{"formula": "cubic K₂AgTlF₆", "sg": "Fm3̄m", "xc": "HSE06@PBE", "calculated band gap Eg [eV]": 1.94}
{"formula": "orthorhombic TaNbN₂", "sg": "Imm2", "xc": "PBE", "remark": "doubtful: it includes the strain energy of another functional's geometry", "formation energy from the elements [eV/atom]": -1.12}
{"formula": "orthorhombic FeCoF₄", "sg": "Cmmm", "case": "-0.8% uniaxial strain along [010]", "xc": "PBE", "remark": "doubtful; without LO-TO splitting", "maximum zone-center phonon frequency (no LO-TO splitting) [cm^-1]": 441}
{"formula": "monoclinic aluminum tantalate (AlTaO₄)", "sg": "Cm", "case": "on the lattice of VTaO4", "xc": "HSE03", "calculated minimum direct band gap [eV]": 4.582}